Calculated properties

According to r2SCAN, the V_In defect at the pure-edge Lomer dislocation with In core in indium(III) phosphide in F4̄3m (Burgers vector 1/2⟨110⟩, line along ⟨110⟩, glide plane (001), core structure: 5/7 ring, one defect per 16.7 Å of line) (remark: not checked against measurements; the crystal between the cell's cores is strongly sheared; a neighbour fills the vacancy at the core or in the bulk) has a +3/+1 charge-state transition energy in the bulk crystal, away from the dislocation, referenced to the bulk valence band edge of 0.07 eV and a +1/-3 charge-state transition energy in the bulk crystal, away from the dislocation, referenced to the bulk valence band edge of 0.80 eV. At the r2SCAN level, Si substituting for C at the 90° C-core basal Shockley partial in silicon carbide in P6₃mc (4H polytype, Burgers vector 1/3⟨1-100⟩, line along ⟨11-20⟩, glide plane (0001), core structure: glide set, with the single-period reconstruction, one defect per 12.3 Å of line) (remark: not checked against measurements) shows a +1/0 charge-state transition energy at the dislocation core, referenced to the bulk valence band edge of 0.58 eV, a 0/-1 charge-state transition energy at the dislocation core, referenced to the bulk valence band edge of 1.56 eV, a -1/-2 charge-state transition energy at the dislocation core, referenced to the bulk valence band edge of 2.02 eV and a +1/0 charge-state transition energy in the bulk crystal, away from the dislocation, referenced to the bulk valence band edge of 0.07 eV. At the HSE06 on r2SCAN geometries level, H on N's site at the threading edge (a-type) dislocation in AlN in P63mc (Burgers vector 1/3⟨11-20⟩, line along [0001], glide plane (1-100), core structure: 4 ring, one defect per 10.0 Å of line) (remark: not checked against measurements) shows a 0/-1 charge-state transition energy in the bulk crystal, away from the dislocation, referenced to the bulk valence band edge of 4.75 eV and a -1/-2 charge-state transition energy in the bulk crystal, away from the dislocation, referenced to the bulk valence band edge of 5.24 eV.